r²SCAN+rVV10 gives Ti(0001) on AlF3(01−12) (rhombohedral trifluoride structure) a vertical distance across the interface of 1.33 Å.
r²SCAN+rVV10 gives Al3Sc(111)/rhombohedral trifluoride-structured AlF3(11−20) a vertical distance across the interface of 2.05 Å.
r²SCAN+rVV10 gives RuAl(110)/ZrO2(001) (tetragonal zirconia type) a vertical distance across the interface of 1.64 Å.
r²SCAN+rVV10 gives Ir(001)/ZrO2(001) (tetragonal zirconia type) a vertical distance across the interface of 1.64 Å.
r²SCAN+rVV10 gives W(110)/Al-ended γ-LiAlO2-structured LiAlO2(101) a vertical distance across the interface of 2.02 Å.
r²SCAN+rVV10 gives Cd(0001)/lithium niobate-structured LiTaO3(10−10) a vertical distance across the interface of 2.56 Å.
r²SCAN+rVV10 predicts that Ti(0001) on Hf-ended SrHfO3(101) (orthorhombic perovskite structure) has a vertical distance across the interface of 1.32 Å.